Computed values

Formula & Space group & Case & Method & Remark & Result \\
\hline
tetragonal zirconium silicon selenide & No. 129 & - & PET-MAD-S 1.6+D3(BJ) (machine-learned potential) & - & modulus of rigidity (Hill average) 66.02 GPa; Young's modulus (Voigt–Reuss–Hill average) 160.2 GPa; elastic stiffness c11 202.0 GPa; elastic stiffness c12 65.68 GPa; elastic stiffness c13 70.15 GPa; elastic stiffness c33 90.13 GPa \\
trigonal InAl3N4 & No. 156 & - & DFT (PBE) & - & one-third of the trace of the high-frequency dielectric tensor 5.305 \\
monoclinic Cs4PbSnSe6 & No. 8 & +2% biaxial strain in the (001) plane & DFT (PBE) & - & unit-cell parameter a 15.62 Å; cell parameter along the b axis 7.806 Å; c lattice constant 10.91 Å; D_calc 4.124 g/cc; mean NN distance 2.949 Å; minimum first-shell coordination distance d_min of Cs 3.665 Å \\
orthorhombic NaLiFe2F6 & No. 38 & -0.5% uniaxial strain along [100] & DFT (PBEsol) & - & net spin moment 0.80 μB per atom \\
monoclinic MnTlOF3 & No. 4 & - & PBE+U & - & net spin moment 0.00 μB per atom \\
hexagonal AgCuAl2 & No. 187 & - & DFT (PBE) & without LO-TO splitting & highest phonon wavenumber at q = 0 (without LO–TO splitting) 275 cm-1 \\
monoclinic GaB4P5 & No. 8 & +3.6% shear strain between [001] and [010] & PBE+D3 & doubtful & hole effective mass (harmonic mean over directions) 0.316 m_0 \\
rhombohedral Fe3GaBi & No. 166 & +1.6% biaxial strain in the (0001) plane & PET-OMat-S (machine-learned potential) & - & mean atomic volume 15.9 Å3/atom \\